Within DD-RSH-CAM, B on O's site in MgZnO2 [Pmc21] (an ordered alloy, on the 2a site with 2 Mg + 2 Zn neighbours at a mean 1.98 Å) is found to have a nearest-neighbour distance d<sub>NN</sub> of B (neighbour: O), charge +5 of 1.38 angstrom, a distance of the B atom from the lattice site, charge +5 of 2.12 angstrom, a nearest-neighbour distance d<sub>NN</sub> of B (neighbour: O), charge +3 of 1.37 angstrom, a distance of the B atom from the lattice site, charge +3 of 2.63 angstrom, a nearest-neighbour distance d<sub>NN</sub> of B (neighbour: O), charge +1 of 1.35 angstrom and a distance of the B atom from the lattice site, charge +1 of 2.43 angstrom.